When Li4IrO4 [I4/m] is calculated with r²SCAN (remark: not the ground state), the formation energy is -1.68 eV per atom.

We ran LAK on Yb3Ag2HgGe3 [Imm2] (remark: doubtful: it includes the strain energy of another functional's geometry) and found that its formation energy is -0.38 eV per atom.

We ran PET-OMat-S+D3(BJ) (machine-learned potential) on CeCs2Cl6 [Fm-3m] and found that its formation energy is -2.35 eV per atom. In the lab, CeCs2Cl6 (phase not stated) shows a formation enthalpy of -1974.1 kJ/mol (298 K).

When La<sub>2</sub>Cu<sub>2</sub>ZnCd [P-3m1] is calculated with r²SCAN+rVV10, the formation energy is -0.23 eV per atom.